Simulation summary

| Crystal | Symmetry | Case | Functional | Remark | Binding energy (positive for attraction) [eV] |
|---|---|---|---|---|---|
| Cu | Fm-3m | Zr-H pair (Zr on Cu's site and interstitial H), 108-site supercell, 4.07 Å apart, sharing 1 host neighbour, H beside 6 Cu | r²SCAN | not checked against measurements | 0.023 |